formula, space group, method, mean distance from Zr to its 12 nearest neighbours [Å]
ordered Hf0.5Zr0.5B2, "Immm, orthorhombic", PBE, 2.533